Computed values

Co7Ir in P-6m2 by vdW-DF-cx => total magnetic moment per atom 1.35 Bohr magnetons per atom